DFT results

When MoCl5 adsorbed on methylated a-SiO₂ slab modeling SiOCH, bearing 2.8 Si-CH₃ groups and 1.4 OH groups per nm² (1.45 nm² cell, gas at 10 Pa) is calculated with transition-state theory on rev-vdW-DF2//r²SCAN+rVV10 (remark: not checked against measurements; one patch of a glass that a learned potential made; the slab may have a lower form), the log10 θ_eq of the intact molecule at 250 °C, neglecting reactions is -8.2.